Simulation summary

transition-state theory on r²SCAN+rVV10 run on dried amorphous SiO2, with strained, exposed Si and 1.4 free OH per nm², reaction PCl3 → PCl2* + Cl* (opening one of the surface's Si-O bonds), 1.45 nm² cell, gas at 10 Pa (remark: this method missed its lab check on sticking probabilities; one patch of a glass that a learned potential made; the product can fall back, so it assumes a further step that takes 1 s; the slab has a lower form) finished: base-10 logarithm of the per-site net rate in s⁻¹ at 150 °C, assuming no competing reactions = 0.4, base-10 logarithm of the per-site net rate in s⁻¹ at 250 °C, assuming no competing reactions = 0.2, base-10 logarithm of the per-site net rate in s⁻¹ at 350 °C, assuming no competing reactions = -0.7, base-10 logarithm of the per-site net rate in s⁻¹ at 450 °C, assuming no competing reactions = -2.4